Computed values

With harmonic transition-state theory on optB88-vdW//rev-vdW-DF2, we obtain for CH3C(C)CH3(ads) → CH3C(C)CH2(ads) + H(ads) on Al-terminated Al3Ti(110) (remark: the same calculation in rev-vdW-DF2 missed its lab check on barriers) a log10 of the forward rate constant in s⁻¹ at 200 °C of 2.4, a log10 of the forward rate constant in s⁻¹ at 300 °C of 4.3, a log10 of the forward rate constant in s⁻¹ at 400 °C of 5.6 and a common logarithm of the rate constant of the back reaction in s⁻¹ per site, at 300 °C and unit coverages of 6.6.
With PBEsol ΔSCF on r²SCAN+rVV10 geometries, we obtain for a C atom (in a molecule with no bond to the surface; bonded to 2 O and C) of intact adsorbed CF3COOH on OH-terminated amorphous SiO2 (4.1 OH nm⁻²) (coverage 0.69 × 10¹⁴ cm⁻²) (remark: not checked against measurements; one small patch, and a learned potential made the glass; the surface is metastable, as it has a lower form) a BE(C 1s) − BE(C 1s, C bonded to 2 O and C in CF3COOH gas) of -0.75 eV.
With hybrid DFT (HSE06), we obtain for a Ni atom occupying a Si lattice site (Ni_Si) in 4H-SiC (4H polytype, charge +1, spin 1/2, on the hexagonal site of Si, about Cs symmetry, nucleus: Ni with 4 C at 1.92 to 1.94 Å, part of the defect and with the most spin) (remark: not checked against measurements) a nuclear quadrupole coupling constant e²qQ/h of ⁶¹Ni of -39.9 MHz and a η_Q of 0.08.
With r²SCAN+rVV10, we obtain for NH adsorbed on a free monolayer of MoS2 (coverage 0.72 per nm², intact) a net QTAIM charge of the adsorbate of -0.93 e, a vacuum-level change caused by the adsorbate of 0.07 eV and an absolute net spin population of the adsorbate from Hirshfeld analysis of 0.00 μ_B.
With r²SCAN+rVV10, we obtain for an isolated Ru adatom on Ru(0001) biaxially stretched by 1.5% a shortest distance to an Ru atom at the most stable adsorption site of 2.37 angstrom, a height h at the preferred adsorption site, above the top atom of the clean surface of 1.66 angstrom, a Bader charge at the lowest-energy site of -0.05 e, an absolute Hirshfeld spin moment of the adatom at its most stable site of 0.83 μ_B and an energy cost of moving from the fcc to the hcp hollow of -0.404 eV.
Calculations on a substitutional Pd dopant (Pd_C) in cubic diamond (C) (charge state +2) with DFT-PBEsol (remark: from a small supercell, whose images affect the defect strongly) yield an on-site IFC of Pd (isotropic) of 38.3 eV/Å².
With hybrid DFT (HSE06), we obtain for Si-O• near SiO2/Si(001) (model 4) (3.1 Å into the a-SiO2 from interface 2) (remark: one site in one model) a total spin magnetization in charge state -1 of 0.00 μ_B, a distance from the O atom to its nearest bonded neighbor, Si, in the -1 charge state of 1.573 angstrom and an IAO atomic charge of O for the defect in charge state -1 of -0.93 e.
Calculations on the reaction O-H* + MoF6 → O-MoF5* + HF at a full inhibitor layer of acetic acid (bound by AcOH + OH* → C2H3O2* + H2O; 5.4 per nm²), less one molecule per cell, on amorphous Al2O3 with 7.2 OH per nm² (1.11 nm² cell) with HSE06-D3(BJ)//r²SCAN+rVV10 (remark: not checked against measurements; one patch of a glass that a learned potential made; the reference layer relaxed to a lower form; the slab has a lower form) yield a ΔE‡ relative to the separated reactants of 1.37 eV, an activation barrier relative to the adsorbed state of 1.91 eV, a TS energy on the inhibited surface relative to that on the uninhibited surface, each at its best site of 2.64 eV, a final-state energy with products adsorbed, relative to reactants at infinite separation of -0.26 eV and a ΔE_r for non-interacting reactants going to non-interacting products of 0.13 eV.
With r²SCAN + transition-state theory, we obtain for oxygen vacancy in low-density amorphous InGaZnO4 (5.24 g/cm³) (number of atoms: 168, sample index: 7) (remark: a learned potential made the glass; not checked against measurements; corrected for the glass's own relaxation; a lower path may be missing) a log₁₀(D / cm² s⁻¹) in charge state +2 at 100 °C of -20.3, a log₁₀(D / cm² s⁻¹) in charge state +2 at 200 °C of -16.1, a log₁₀(D / cm² s⁻¹) in charge state +2 at 300 °C of -13.3 and a log₁₀(D / cm² s⁻¹) in charge state +2 at 400 °C of -11.4.
Calculations on a Zn atom (bonded to 4 O; 3.78 Å from the defect) at an O vacancy holding one H (charge -1; as H on metal; the missing O was bonded to 2 In and 2 Zn; nearest metals Zn at 1.9 Å, In at 2.1 Å, In at 2.1 Å, Zn at 2.5 Å and In at 3.2 Å) in amorphous phase of In-Ga-Zn-O with 5:1:6 cation stoichiometry with DFT (r2SCAN) (remark: not checked against measurements; a learned potential made the glass; it may ionize in a larger cell; metals trap two of the electrons, and in HSE06 such forms are almost never as stable as charge +1; without the cell's charged background, about 0.2 eV higher per unit of positive charge; with the core hole its sign may differ) yield an initial-state Zn 1s core-level binding energy shift relative to the Zn average in the defect-free film of -0.28 eV and an initial-state Zn 1s core-level binding energy shift relative to the same atom in the defect-free structure of 0.39 eV.
Calculations on the reaction N-H* + HfCl4 → N-HfCl3* + HCl on amorphous Si3N4 surface with 4.3 NH2 nm⁻² and 4.3 NH nm⁻² (cell footprint 1.16 nm², gas pressure set to 10 Pa) with transition-state theory on r²SCAN+rVV10 (remark: this method missed its lab check on sticking probabilities; its edge-sharing tetrahedra may be unusually reactive; one patch of a glass that a learned potential made; the slab has a lower form) yield a base-10 logarithm of the per-site net rate in s⁻¹ at 150 °C, assuming no competing reactions of 2.4, a base-10 logarithm of the per-site net rate in s⁻¹ at 250 °C, assuming no competing reactions of 4.0, a base-10 logarithm of the per-site net rate in s⁻¹ at 350 °C, assuming no competing reactions of 4.1 and a base-10 logarithm of the per-site net rate in s⁻¹ at 450 °C, assuming no competing reactions of 4.0.
Calculations on the (110) 180° domain wall in tetragonal BaTiO3 (-2% biaxial strain, ⊥ P_s) with HSE06 on r²SCAN+rVV10 geometries (remark: not checked against measurements) yield a calculated VBM–CBM gap (of a single domain, on the supercell's k-mesh) of 3.4 eV, a calculated VBM–CBM gap (with the walls, on the supercell's k-mesh) of 3.4 eV, an upward shift of the valence band top from its single-domain position of 0.01 eV and a conduction band edge relative to a single domain's of -0.01 eV.
Calculations on the gas-phase reaction ZrCl3(NH2) → ZrCl2(NH2) + Cl with ωB97M(2)//PBE0-D3(BJ) (remark: not checked against measurements) yield a bond dissociation enthalpy at 298 K of 479.1 kJ mol⁻¹.
With rev-vdW-DF2//r²SCAN+rVV10, we obtain for the removal of one surface atom as SiCl(g) on Si(100)-(2×1) passivated with one H per dimer atom, in which 3.4 H/nm² have been swapped for Cl (surface unit cell of 1.18 nm²) (remark: not checked against measurements; an upper bound) a ΔE_rem (minimum over sites found, any ligands supplied by the surface) of 5.83 eV.
Calculations on IrF6 adsorbed on Si-terminated IrSi(011) (axes b < a < c) with optB88-vdW//rev-vdW-DF2 (remark: the same calculation in rev-vdW-DF2 missed its lab check) yield a binding energy to the surface (negative if bound) of -4.59 eV and a formation energy referenced to solid Ir and gas-phase HF and H2 of 1.00 eV.
With scalar-relativistic Hartree-Fock, we obtain for an isolated pair of neutral Tc and Rh atoms (lowest electronic state found, relative to the separate atoms) (remark: not checked against measurements) a potential energy of interaction with the atoms 0.3 Å apart of 11353.6 eV, a potential energy of interaction with the atoms 0.35 Å apart of 7808.8 eV, a potential energy of interaction with the atoms 0.4 Å apart of 5404.3 eV, a potential energy of interaction with the atoms 0.45 Å apart of 3817.6 eV, a potential energy of interaction with the atoms 0.5 Å apart of 2789.1 eV and a potential energy of interaction with the atoms 0.6 Å apart of 1591.5 eV.
Calculations on a Ga atom (in C2H6Ga; bonded to 2 C, and to Ge of the surface) of reacted GaMe3 (split into C2H6Ga (on Ge) and CH3 (on Ge)) on clean Ge(100)-p(2×2) surface with asymmetric dimers (coverage 0.78 × 10¹⁴ cm⁻²) with r²SCAN ΔSCF on r²SCAN+rVV10 geometries (remark: its lab check passed, but had no case like this; its calibration, in a metal, may not carry over; other products may be lower) yield a Ga 2p3/2 binding energy (referenced to the vacuum level of the adsorbate-free surface, calibrated to one measured line) of 1121.80 eV.
With LAK on r²SCAN geometries, we obtain for an O atom (bonded to 2 Ga and 1 Zn; 3.44 Å from the defect) at an O vacancy holding one H (charge +1; as H on metal; the missing O was bonded to 2 Ga and 1 Zn; nearest metals Zn at 1.9 Å, Ga at 2.1 Å, Ga at 2.2 Å, Ga at 3.2 Å and Zn at 3.2 Å) in amorphous Ga-Zn oxide (Ga:Zn = 1:1) (remark: such values missed their lab check; a learned potential made the glass) a C_Q(¹⁷O) of 5.69 MHz.
With harmonic transition-state theory on rev-vdW-DF2, we obtain for the reaction CHNH* → CH* + NH* on Ru/Si-terminated CsCl-type RuSi(110) (remark: this method missed its lab check on barriers) a log10 of the forward rate constant in s⁻¹ at 200 °C of 0.4, a log10 of the forward rate constant in s⁻¹ at 300 °C of 2.5, a log10 of the forward rate constant in s⁻¹ at 400 °C of 4.0 and a common logarithm of the rate constant of the back reaction in s⁻¹ per site, at 300 °C and unit coverages of 1.7.
Calculations on a Ru atom occupying an Al lattice site (Ru_Al) in w-AlN (ground-state configuration in each charge state) with DD-r²SCAN (remark: the spin is unsure; not checked against measurements) yield an acceptor level (0/-) above E_v of 3.96 eV, a dε(0/-1)/dP, referenced to the VBM of 14 meV/GPa and a pressure coefficient of E_C − ε(0/-1) of 30 meV/GPa.
With r²SCAN-D4/SMD//B3LYP-D4, we obtain for Si–Si bond rupture in aqueous medium with HF2⁻ as the etching species (silicon represented by the cluster Si(OH)2F–SiH3) (with 3 extra explicit water molecules and 1 M etchant, via an associative route) (remark: this method missed its lab check; the change with temperature is unreliable) a log10 of the pseudo-first-order Eyring rate constant per bond in s⁻¹ at 80 °C and 1 mol/L etchant of 2.5.
Calculations on a phosphorus–indium divacancy (v_P–v_In) in zincblende InP (F-43m, #216) (charge +1, spin 1/2, about Cs symmetry, nucleus: P with 3 In at 2.55 to 2.56 Å, with the most spin) with r²SCAN on HSE06 geometries (remark: the isotropic part lacks core polarization) yield an isotropic hfcc a(³¹P) of 370 MHz and a b(³¹P) (A∥ = a + 2b) of 216 MHz.
With rev-vdW-DF2, we obtain for CH3NC adsorbed on Sc/Si-terminated ScSi(010) (axes c < a < b) a net atoms-in-molecules (AIM) charge of the adsorbate of -2.01 e, a work function change upon adsorption at one adsorbate per 1.16 nm² of 0.11 eV and a highest harmonic vibrational frequency of the adsorbate of 2984 cm⁻¹.
Calculations on a Mg atom occupying a W lattice site (Mg_W) in WO3 (P21/c, #14) with DD-RSH-CAM (remark: this charge state isn't settled) yield a d_NN(Mg–O) at q = +2 of 1.81 angstrom, a magnitude of the Mg displacement from its lattice site for defect charge +2 of 1.02 angstrom, a d_NN(Mg–O) at q = +1 of 1.87 angstrom, a magnitude of the Mg displacement from its lattice site for defect charge +1 of 0.65 angstrom, a d_NN(Mg–O) at q = 0 of 1.83 angstrom and a magnitude of the Mg displacement from its lattice site for defect charge 0 of 0.72 angstrom.